Simulation summary

Task: estimate the r2SCAN result for Hf2CuSi2 in P4/mbm, #127.
Answer: compression modulus 153 GPa

Q: What does r2SCAN give for Sc4TiN5 in C2/m, #12 (spin-orbit: if heavy)?
A: The electrical resistivity due to phonon scattering at 300 K in the direction of highest conductivity (r²SCAN plus any spin-orbit coupling correction) is 16.79 micro-ohm cm, the resistivity anisotropy ρ_max/ρ_min (r2SCAN, with any spin-orbit correction) is 1.35, the r2SCAN Ziman electron-phonon resistivity at 77 K, SOC-corrected where applicable is 0.87 micro-ohm cm, the d ln ρe-ph/dT at T = 300 K (r2SCAN, SOC-corrected where applicable) is 0.501 % per K, the r2SCAN Drude scattering time τ of electrons at 300 K, including any SOC correction is 17.2 fs and the Drude plasma frequency from r2SCAN, SOC-corrected where applicable is 3.91 eV.

Q: What does r2SCAN give for the Mg2CoAl8 (113) surface in P4/mmm, #123 (no spin)?
A: The work function Φ is 4.1 eV.

Task: estimate the r2SCAN result for Na2WO4 in Fd-3m.
Answer: ρ_calc 5.20 g/cm³, formation energy with respect to competing phases -78 meV/atom and cohesive energy of the solid 5.41 eV atom⁻¹

Q: What does r2SCAN give for Ti2MoIn in P4/mmm, #123?
A: The magnetic moment is 0.0 μ_B/atom.

Q: What does r2SCAN with the coupling to phonons give for MnP-type molybdenum monoarsenide?
A: The Sommerfeld coefficient γ (r2SCAN, SOC-corrected where applicable) is 3.72 mJ/(mol K²).

Q: What does r2SCAN give for LiNbO3-type zinc metatitanate?
A: The largest eigenvalue of κ_lat (r2SCAN, phonon BTE, T = 300 K) is 5.63 W/m-K.

Q: What does r2SCAN+rVV10 give for Ti2FeSi2 in C2/m, #12?
A: The ratio of the two largest principal plasma energies (smaller/larger) is 0.94, the solar-weighted absorptance of a planar surface is 46 %, the daylight transmittance at a film thickness of 10 nm is 24 %, the plasmonic quality factor −ε1/ε2 at 633 nm is 0.00, the reflectivity at 633 nm is 53 % and the polarization contrast in reflectance at 633 nm is 5 points.

Task: estimate the Boltzmann equation in PET-MAD, on a structure that the potential relaxed and DFT didn't result for Bi4O7 in P-1 (temperature: 300, grain: 20).
Answer: direction-averaged κL for 20 nm grains at 300 K from the phonon BTE with an MLIP 0.872 W/m-K

Q: What does the Bethe-Salpeter equation for an X-ray absorption spectrum (on r2SCAN's bands) give for Mg2Zr5O12 in P-1 (remark: at one of O's 12 sites)?
A: The BSE absorption cross-section at the first O K-edge peak is 1.65 Mb.

Task: estimate the HSE06, with a core hole result for BiInO2 in P63/mmc, #194.
Answer: maximum O 1s XPS binding-energy difference ΔBE between sites (HSE06) 0.00 eV

Q: What does r2SCAN give for Gd2SiO5 (gadolinium oxyorthosilicate) in P21/c, #14?
A: The frequency of the lowest Γ-point optical mode is 68 1/cm.